DFT results

Calculations on the random-alloy phase of Zr$_{0.625}$Ti$_{0.375}$O$_{2}$ [P2$_{1}$/c, #14] with r2SCAN meta-GGA yield a volume of 11.1 Å³ per atom.
With r2SCAN meta-GGA, we obtain for the random-alloy phase of Mg$_{0.933}$Pt$_{0.067}$S [Fm$\bar{3}$m, #225] a volume of 17.7 Å³ per atom.
With r2SCAN meta-GGA, we obtain for the random-alloy phase of Nb$_{1.25}$Mo$_{0.75}$O$_{5}$ [C2/c, #15] a volume of 11.9 Å³ per atom.
Calculations on Pd$_{3}$S [Cmcm, #63] with r2SCAN meta-GGA yield a volume of 15.8 Å³ per atom.
Calculations on the random-alloy phase of Hf$_{2}$Si$_{0.75}$Ni$_{0.25}$ [I4/mcm, #140] with r2SCAN meta-GGA yield a volume of 18.4 Å³ per atom.
With r2SCAN+rVV10, we obtain for the random-alloy phase of Mg$_{0.5}$Mn$_{0.5}$Se [P6$_{3}$mc, #186] a volume of 25.4 Å³ per atom.
Calculations on a random alloy of La1.5Lu0.5O3 [Ia-3] with r2SCAN meta-GGA yield a volume of 17.2 Å³ per atom.
With r2SCAN+rVV10, we obtain for Ba4PN [P2/m] a volume of 42.0 Å³ per atom.
With r2SCAN+U+rVV10, we obtain for CaMn$_{3}$Cl$_{8}$ [R$\bar{3}$m, #166] a volume of 24.0 Å³ per atom.
Calculations on a random alloy of Gd2Si0.625Ge0.375O5 [P21/c] with r2SCAN meta-GGA yield a volume of 13.2 Å³ per atom.
Calculations on CaCrNiAs2 [I-4m2] with r2SCAN meta-GGA yield a volume of 18.2 Å³ per atom.
Calculations on a random alloy of Fe1.5Cu1.5Sn [P63/mmc] with r2SCAN meta-GGA yield a volume of 14.2 Å³ per atom.
Calculations on bismuth diselenide (BiSe$_{2}$) [C2/m, #12] with r2SCAN+rVV10 yield a volume of 27.9 Å³ per atom.
With r2SCAN meta-GGA, we obtain for Ba$_{2}$NF [R$\bar{3}$m, #166] a volume of 22.9 Å³ per atom.
Calculations on BaSeS [Cmcm, #63] with r2SCAN+rVV10 yield a volume of 30.2 Å³ per atom.
With r2SCAN meta-GGA, we obtain for a random alloy of Ca3GeO0.75N0.25 [Pm-3m] a volume of 21.1 Å³ per atom.